First-principles data

Calculations on the (100) surface plane of Zn3BeTe4 [I-42m] (film thickness 14.9 Å) with r²SCAN+D3(BJ) yield an E_surf of 1.07 J/m^2. Calculations on the (10-10) surface of ZrTi5 [P-62m] (13.3 Å film) with DFT (PBEsol) yield a DOS within ~0.2 eV of EF of 1.415 states/eV per atom. Calculations on Co2PdNi2 [R-3m] with r²SCAN+rVV10 yield a magnetic moment of 1.11 Bohr magnetons per atom. With r2SCAN meta-GGA, we obtain for the (100) surface plane of Be2RaP2 [I4/mmm] (film thickness 9.4 Å) an IP of 3.92 eV. Calculations on MgCd2Te2Se [P1] with HSE06 hybrid DFT yield a calculated energy band gap of 1.98 eV. With r2SCAN meta-GGA, we obtain for the (11-20) surface plane of PtRu [P-6m2] (film thickness 6.9 Å) a mean nearest-neighbour (NN) spacing of 2.583 angstrom, a separation of the film's two opposite outermost atomic planes of 5.375 angstrom and a closest atom–atom distance of 2.512 angstrom. With PET-OMat-S (machine-learned potential), we obtain for the point defect Ca_Na in Na2CsH3 [Immm] (1 in every 18 substituted) a substitution energy E_sub of -0.54 eV. With HSE06 hybrid DFT, we obtain for the point defect Bi_Sb in Al2AsSb [R-3m] (1 in every 13 substituted) a DOS within ~0.4 eV of EF of 0.280 states/eV per atom. Calculations on the point defect Bi_Sr in Ca3SrO4 [Pm-3m] (1 in every 4 substituted) with HSE06 hybrid DFT (remark: doubtful) yield a total spin magnetic moment of the cell of 0.250 Bohr magnetons and a max. atomic spin moment ms of 0.056 Bohr magnetons. Calculations on the point defect P_S in WC-type HfS (1 in every 18 substituted) with HSE06 hybrid DFT yield a DOS within ~0.4 eV of EF of 0.112 states/eV per atom. Calculations on the (110) surface plane of RhTa4 [I4/m] (film thickness 10.1 Å) with r²SCAN+D3(BJ)-ATM yield an E_surf of 3.80 J/m^2. With r²SCAN+D3(BJ), we obtain for P substituting for S (site 4 of 6) in ScSb3S6 [P21/m] (1 in 24) a substitution energy E_sub of 2.18 eV. With DFT (PBEsol), we obtain for the point defect F_i^{×} in BaLiP [P6_3/mmc] (24-atom supercell) (remark: doubtful: the moment doesn't fit the electron count, so bands are partly filled on this k-mesh) a calculated widest DOS gap near the Fermi level EF of 0.912 eV and a calculated E_gap (HOMO-LUMO) of 0.000 eV. Calculations on PtPd7Co [Imm2] with DFT (PBEsol) yield a magnetic moment of 0.52 Bohr magnetons per atom. With HSE06 hybrid DFT, we obtain for GaIn6ScN8 [C2/m] a calculated widest DOS gap near the Fermi level EF of 1.305 eV and a calculated E_gap (HOMO-LUMO) of 1.305 eV. Calculations on YZr11Ti12Ir12 [Cm] with HSE06 hybrid DFT yield a DOS within ~0.4 eV of EF of 0.559 states/eV per atom. Calculations on the (110) surface of RhCo4Ga5 [P4/mmm] (4.1 Å film) with HISS (remark: doubtful: it includes the strain energy of another functional's geometry) yield an E_surf of 0.95 J/m^2. Calculations on the (010) surface plane of AlGaNSb [Cc] (film thickness 3.7 Å) with DFT (PBEsol) yield an electron affinity (EA) of 3.62 eV. With DFT (PBEsol), we obtain for the point defect Sc_Ti in AlTi2C MAX phase [P6_3/mmc] (dopant: Sc, 25%) a DOS within ~0.4 eV of EF of 0.518 states/eV per atom. Calculations on TiGeO4 [P2/c] with DFT (PBEsol) yield an a-axis lattice constant of 4.445 angstrom, a b of 5.404 angstrom and a c lattice constant of 4.848 angstrom. With HSE06 hybrid DFT, we obtain for the point defect Vac_Zn^{×} (5-fold site) in Ga4Zn3Ca2Si [P-4m2] (30-atom supercell, referenced to the pure elements) (remark: doubtful: it includes the strain energy of another functional's geometry) a defect formation enthalpy ΔHf of 0.84 eV. With LAK, we obtain for Sr substituting for La in LaTi2O6 [I-42m] (1 in 4) (remark: doubtful: it includes the strain energy of another functional's geometry) a substitution energy E_sub of 3.51 eV. Calculations on the point defect Sb_S in SO3 [P2_1/c] (dopant: Sb, 12.5%) with DD-RSH-CAM yield a calculated E_gap (HOMO-LUMO) of 6.606 eV, a total spin magnetic moment of the cell of 1 Bohr magnetons and a max. atomic spin moment ms of 0.832 Bohr magnetons. With DFT-LDA, we obtain for the (001) surface plane of Sc2N [I4_1/amd] (film thickness 7.1 Å) a calculated energy band gap of 0.00 eV.